Calculated properties

monoclinic ZrO<sub>2</sub>, O-O pair (O<sub>i</sub>–O<sub>i</sub>), charge +2, C1 symmetry, local vibrational mode: the highest of 2, mainly a stretch of O-O | HSE06 at r2SCAN's lattice (remark: its lab check passed, but had no case like this) | harmonic wavenumber: 982 cm-1
OH-terminated α-Al<sub>2</sub>O<sub>3</sub>(0001) with 15.3 bridging OH nm⁻², band of the O-H stretch of weakly hydrogen-bonded OH bonded to two Al and Hf (2 modes per cell) at the reacting site after the step O-H* + O-HfCl3* → (O)2HfCl2* + HCl (earlier: HfCl4 binds at O-H and loses Cl as HCl), 1.4 nm² cell | r2SCAN+rVV10 (remark: such values missed their lab check in r2SCAN+rVV10; the product may have lower forms) | harmonic wavenumber (intensity-weighted mean): 3675 cm-1 | harmonic wavenumber with D in place of H: 2675 cm-1
gaseous RhF2Cl, name: chlorodifluororhodium | ωB97X-D3(BJ) | harmonic wavenumber (mode 1 of 6 in ascending order): 130 cm-1 | harmonic wavenumber (mode 2 of 6 in ascending order): 182 cm-1 | harmonic wavenumber (mode 3 of 6 in ascending order): 210 cm-1 | harmonic wavenumber (mode 4 of 6 in ascending order): 408 cm-1 | harmonic wavenumber (mode 5 of 6 in ascending order): 660 cm-1 | harmonic wavenumber (mode 6 of 6 in ascending order): 708 cm-1
otherwise H-saturated Si(110) surface, band of the antisymmetric deformation of GeH3 bonded to Si (2 modes per cell) at the reacting site after the step GeH4(g) → GeH3* + H* (at two bonded surface atoms (bare Si and bare Si)), 1.3 nm² cell | rev-vdW-DF2 (remark: the product may have lower forms) | harmonic wavenumber (intensity-weighted mean): 846 cm-1
beta-Si<sub>3</sub>N<sub>4</sub>, Hf-C pair (HfSi–CSi), charge -2, C1 symmetry, local vibrational mode: the highest of 2, mainly a stretch of N-C | RPBE at r2SCAN's lattice | harmonic wavenumber: 1466 cm-1
gaseous GeOF, name: fluorooxogermanium | ωB97X-D3(BJ) | harmonic wavenumber (mode 1 of 3 in ascending order): 169 cm-1 | harmonic wavenumber (mode 2 of 3 in ascending order): 673 cm-1 | harmonic wavenumber (mode 3 of 3 in ascending order): 748 cm-1
HfZrO4 in Pc, C on O's site next to interstitial H, polar orthorhombic phase, Hf and Zr in alternate (001) planes, charge +1, at a 3-fold site of O, C1 symmetry, local vibrational mode: the 3rd highest of 4, a bend or wag of H across its bond to C | RPBE at r2SCAN's lattice (remark: the structure may be metastable in r2SCAN) | harmonic wavenumber: 857 cm-1
4H-SiC in #186, O-O pair (O<sub>i</sub>–O<sub>i</sub>), 4H polytype, charge -2, Cs symmetry, further mode above the host's phonon bands: the only one, largest on a C with 4 Si as neighbours | r2SCAN | harmonic wavenumber: 985 cm-1
amorphous SiO<sub>2</sub> surface with 4.1 OH groups per nm², band of the bend of OH bonded to Si (the lower in wavenumber of 2 such; one mode per cell) at the reacting site before the step O-H* + O-Hf(C5H5)(NMe2)2* → (O)2Hf(C5H5)(NMe2)* + HNMe2 (earlier: HfCp(NMe2)3 binds at O-H and loses NMe2 as HNMe2), 1.5 nm² cell | r2SCAN+rVV10 (remark: such values missed their lab check in r2SCAN+rVV10; one small patch, and a learned potential made the glass) | harmonic wavenumber: 1059 cm-1 | harmonic wavenumber with D in place of H: 792 cm-1
AlN(10-10) with all Al on-top sites singly occupied by NH<sub>2</sub> and all N on-top sites by H, band of the rock of NH2 bonded to Al (mixed with the rock of CH3 bonded to Si; one mode per cell) at the reacting site after the step N-H* + SiMe3(NMe2) → N-SiMe3* + HNMe2, 0.9 nm² cell | rev-vdW-DF2 (remark: the product may have lower forms) | harmonic wavenumber: 747 cm-1
c-In<sub>2</sub>O<sub>3</sub>, H-C pair (H<sub>i</sub>–C<sub>O</sub>), charge +1, C1 symmetry, local vibrational mode: the 2nd highest of 6, a bend or wag of H across its bond to C | r2SCAN | harmonic wavenumber: 1250 cm-1 | harmonic wavenumber (D in place of the defect's H): 943 cm-1 | harmonic wavenumber (¹³C in place of ¹²C at the defect's C): 1246 cm-1 | harmonic wavenumber (¹⁸O in place of ¹⁶O at an O 1.49 Å from the defect's C): 1247 cm-1
sinoite (Si<sub>2</sub>N<sub>2</sub>O), N-on-O antisite (NO), charge -1, Cs symmetry, local vibrational mode: the 2nd highest of 2, in a phonon gap | PBEsol at r2SCAN's lattice (remark: its lab check passed, but had no case like this; may lie within the host's longitudinal optical band) | harmonic wavenumber: 791 cm-1
C in Fd-3m, interstitial H, charge 0, D3d symmetry, local vibrational mode: the only one | HSE06 at r2SCAN's lattice (remark: rough, as the stretch pulls hard on its neighbours) | harmonic wavenumber: 2660 cm-1
2H-WSe<sub>2</sub>, H-N pair (H<sub>i</sub>–N<sub>Se</sub>), 2H polytype, at the measured lattice, charge 0, C3v symmetry, local vibrational mode: the 3rd highest of 5 | r2SCAN | harmonic wavenumber: 592 cm-1 | harmonic wavenumber (D in place of the defect's H): 574 cm-1 | harmonic wavenumber (¹⁵N in place of ¹⁴N at the defect's N): 575 cm-1
HfO<sub>2</sub>(-111) (monoclinic, clean surface), band of the antisymmetric C-H stretch of CH3 bonded to N (the lower in wavenumber of 2 such; one mode per cell) at the reacting site after the step SiMe3(NMe2) → SiMe3* + NMe2*, 1.3 nm² cell | r2SCAN+rVV10 (remark: such values missed their lab check in r2SCAN+rVV10; the product may have lower forms) | harmonic wavenumber: 2999 cm-1 | anharmonic wavenumber (Morse estimate): 2874 cm-1 | harmonic wavenumber with D in place of H: 2219 cm-1
gaseous SbOF2⁺, triplet, cation of: difluorooxoantimony | ωB97X-D3(BJ) (remark: a ground state's spin is unsure) | harmonic wavenumber (mode 1 of 6 in ascending order): 100 cm-1 | harmonic wavenumber (mode 2 of 6 in ascending order): 118 cm-1 | harmonic wavenumber (mode 3 of 6 in ascending order): 222 cm-1 | harmonic wavenumber (mode 4 of 6 in ascending order): 234 cm-1 | harmonic wavenumber (mode 5 of 6 in ascending order): 716 cm-1 | harmonic wavenumber (mode 6 of 6 in ascending order): 730 cm-1